DFT results

Compound & Space group & Case & Functional & Remark & Surface energy γ [J m-2] \\
\hline
hcp Ir & P63/mmc & (10-10) surface, 7.1 Å film & WC & doubtful: it includes the strain energy of another functional's geometry & 2.59 \\